formula; space group; case; method; remark; result
gallium substituting for germanium in a free-standing black-phosphorus-like puckered GeS monolayer; -; -; rev-vdW-DF2; such values missed their lab check; "(+/0) charge transition level above the VBM 0.38 eV; (+/0) charge transition level below the CBM 1.27 eV; charge-state transition energy E(+1/0) on the absolute vacuum scale -4.77 eV; (0/−) charge transition level above the VBM 0.84 eV; (0/−) charge transition level below the CBM 0.81 eV; charge-state transition energy E(0/-1) on the absolute vacuum scale -4.32 eV"
HfO2; Pca21; Sr on Hf's site, in its lowest form at each charge; HSE06 hybrid DFT; not checked against measurements; "(0/2−) charge transition level above the VBM 1.19 eV; pressure derivative of the (0/-2) level position above the valence-band maximum 0 meV/GPa; shift per unit pressure of the (0/-2) trap depth measured from the conduction band edge, E_C − E_T 9 meV/GPa"